DFT results

| formula | system | functional | remark | net charge on As from ground-state IAO population analysis [e] |
|---|---|---|---|---|
| Al$_2$O$_3$ on In$_{0.5}$Ga$_{0.5}$As(001) (As-term.) | As atom (bonded to 1 Al at 2.47 Å, 1 Ga at 2.53 Å, 1 As at 2.54 Å and 1 In at 2.73 Å; 2.5 Å from the defect's centre; 1.3 Å into the In0.5Ga0.5As from the interface) at an As dangling bond (backed by one Al, one Ga and one In) (charge +1; 1.1 Å into the In0.5Ga0.5As from the interface) in a stack | DFT-HSE06 | one small model of the interface; the alloy is an ordered stand-in | -0.13 |